First-principles data

| Compound | Symmetry | Case | Theory | Remark | Result | experiment |
|---|---|---|---|---|---|---|
| rock-salt titanium nitride | - | - | SCAN | - | density of states N(E) averaged over approximately EF ± 0.4 eV 0.400 states/eV per atom | - |
| tetragonal TaZrC2 | P4/mmm | superlattice with a 1 + 1 repeat | AM05 | doubtful | density of states N(E) averaged over approximately EF ± 0.4 eV 0.278 states/eV per atom | - |
| rhombohedral Al2TiB6 | R-3m | - | LDA | - | density of states N(E) averaged over approximately EF ± 0.4 eV 0.231 states/eV per atom; Hill-averaged shear modulus GH 154.1 GPa; Young's modulus (Voigt–Reuss–Hill average) 376.6 GPa; highest Gamma-point phonon wavenumber of the calculated cell 1002 1/cm; mixing enthalpy with respect to P6/mmm TiB2 and P6/mmm AlB2 67.41 meV per atom; polycrystalline Poisson's ratio ν (Hill average) 0.222 | - |
| tetragonal Pb2SnLa | P4/mmm | - | WC | - | density of states N(E) averaged over approximately EF ± 0.4 eV 0.590 states/eV per atom; Hill-averaged shear modulus GH 24.89 GPa; Young's modulus (Voigt–Reuss–Hill average) 65.13 GPa; highest Gamma-point phonon wavenumber of the calculated cell 135.7 1/cm; mixing enthalpy with respect to Pm-3m LaPb3 and Pm-3m LaSn3 6.923 meV per atom; polycrystalline Poisson's ratio ν (Hill average) 0.308 | - |
| cubic tungsten | Im-3m | - | LDA | - | density of states N(E) averaged over approximately EF ± 0.4 eV 0.506 states/eV per atom | - |
| B2 nickel monoaluminide | Pm-3m | - | WC | - | density of states N(E) averaged over approximately EF ± 0.4 eV 0.430 states/eV per atom | - |
| Ni2RuGa3 | P-3m1 | - | PBEsol | - | density of states N(E) averaged over approximately EF ± 0.4 eV 0.546 states/eV per atom; highest Gamma-point phonon wavenumber of the calculated cell 253.1 1/cm | - |
| tetragonal Pb2PdLa | P4/mmm | - | rSCAN | - | density of states N(E) averaged over approximately EF ± 0.4 eV 0.573 states/eV per atom | - |
| hexagonal TiHf3B8 | P6/mmm | - | LDA | - | density of states N(E) averaged over approximately EF ± 0.4 eV 0.108 states/eV per atom; Hill-averaged shear modulus GH 265.2 GPa; Young's modulus (Voigt–Reuss–Hill average) 602.3 GPa; c11 655.9 GPa; c12 69.27 GPa; c13 136.8 GPa | - |
| AlB2-type vanadium diboride | - | - | PBE | - | density of states N(E) averaged over approximately EF ± 0.4 eV 0.401 states/eV per atom | - |
| cubic RhRu3 | Pm-3m | - | r2SCAN | - | density of states N(E) averaged over approximately EF ± 0.4 eV 0.999 states/eV per atom | - |
| orthorhombic Al6TiTa | Cmmm | - | PBE | - | density of states N(E) averaged over approximately EF ± 0.4 eV 0.311 states/eV per atom; mixing enthalpy with respect to I4/mmm TiAl3 and I4/mmm TaAl3 -7.674 meV per atom | - |
| HfNbC2 | P4/mmm | - | LDA | doubtful | density of states N(E) averaged over approximately EF ± 0.4 eV 0.294 states/eV per atom; mixing enthalpy with respect to Fm-3m HfC and Fm-3m NbC 3.022 meV per atom | - |
| B2 AlIr | Pm-3m | - | LAK | doubtful | density of states N(E) averaged over approximately EF ± 0.4 eV 0.215 states/eV per atom | - |
| MgCdAg2 | P4/mmm | - | PBEsol | - | density of states N(E) averaged over approximately EF ± 0.4 eV 0.262 states/eV per atom; highest Gamma-point phonon wavenumber of the calculated cell 230.1 1/cm | - |
| tetragonal AlTiRu2 | P4/mmm | - | r2SCAN | - | density of states N(E) averaged over approximately EF ± 0.4 eV 0.550 states/eV per atom; mixing enthalpy with respect to Pm-3m RuAl and Pm-3m RuTi -50.21 meV per atom | - |
| face-centered cubic lithium metal | - | - | r2SCAN | - | density of states N(E) averaged over approximately EF ± 0.4 eV 0.452 states/eV per atom | - |
| cubic RhAg3 | Pm-3m | - | rSCAN | - | density of states N(E) averaged over approximately EF ± 0.4 eV 0.672 states/eV per atom | - |
| cubic gold diantimonide | Pa-3 | - | PBEsol | - | density of states N(E) averaged over approximately EF ± 0.4 eV 0.408 states/eV per atom; Hill-averaged shear modulus GH 28.70 GPa; Young's modulus (Voigt–Reuss–Hill average) 77.61 GPa; c11 137.7 GPa; c12 62.17 GPa; c44 23.87 GPa | - |
| cubic HgSr | Pm-3m | - | r2SCAN | - | density of states N(E) averaged over approximately EF ± 0.4 eV 0.636 states/eV per atom | - |
| B1 niobium monocarbide | - | - | PW91 | - | density of states N(E) averaged over approximately EF ± 0.4 eV 0.357 states/eV per atom | - |
| body-centered cubic potassium | - | - | WC | - | density of states N(E) averaged over approximately EF ± 0.4 eV 0.765 states/eV per atom | - |
| tetragonal MoTa | P4/mmm | superlattice with a 3 + 3 repeat | WC | - | density of states N(E) averaged over approximately EF ± 0.4 eV 0.656 states/eV per atom | - |
| cubic LiBa3 | Fm-3m | - | PBEsol | - | density of states N(E) averaged over approximately EF ± 0.4 eV 1.548 states/eV per atom; Hill-averaged shear modulus GH 3.52 GPa; Young's modulus (Voigt–Reuss–Hill average) 8.83 GPa; highest Gamma-point phonon wavenumber of the calculated cell 157.5 1/cm; polycrystalline Poisson's ratio ν (Hill average) 0.256; longitudinal wave velocity of the polycrystalline aggregate 1.725 km s⁻¹ | - |
| bcc sodium | - | bcc starting configuration | PBEsol | - | density of states N(E) averaged over approximately EF ± 0.4 eV 0.455 states/eV per atom; Hill-averaged shear modulus GH 3.07 GPa; Young's modulus (Voigt–Reuss–Hill average) 8.22 GPa; c11 9.66 GPa; c12 7.96 GPa; c44 6.69 GPa | shear modulus 2.53 GPa (bcc, 298 K), Young's modulus 6.8 GPa (bcc), C11 7.59 GPa (bcc), C12 6.22 GPa (bcc, single crystal), C44 4.19 GPa (single crystal, 299 K, adiabatic) |
| tetragonal AgCa | P4/mmm | - | r2SCAN | - | density of states N(E) averaged over approximately EF ± 0.4 eV 0.637 states/eV per atom | - |
| pyrite-type osmium ditelluride | - | - | revPBE | doubtful | density of states N(E) averaged over approximately EF ± 0.4 eV 0.097 states/eV per atom | - |
| Y4SeS3 | Pm-3m | - | LDA | - | density of states N(E) averaged over approximately EF ± 0.4 eV 0.417 states/eV per atom; Hill-averaged shear modulus GH 45.69 GPa; Young's modulus (Voigt–Reuss–Hill average) 119.8 GPa; highest Gamma-point phonon wavenumber of the calculated cell 290.5 1/cm; mixing enthalpy with respect to Fm-3m YS and Fm-3m YSe 19.57 meV per atom; polycrystalline Poisson's ratio ν (Hill average) 0.311 | - |
| Cu3Au-type CdPt3 | - | - | PBEsol | - | density of states N(E) averaged over approximately EF ± 0.4 eV 0.808 states/eV per atom | - |
| B1 zinc telluride | - | - | LDA | - | density of states N(E) averaged over approximately EF ± 0.4 eV 0.452 states/eV per atom; total energy per atom referenced to the wurtzite (B4) structure 249.8 meV per atom | - |
| cubic InTi3N4 | Pm-3m | - | PBE | - | density of states N(E) averaged over approximately EF ± 0.4 eV 0.456 states/eV per atom | - |
| CsCl-type ZnY | - | - | r2SCAN | doubtful | density of states N(E) averaged over approximately EF ± 0.4 eV 0.784 states/eV per atom | - |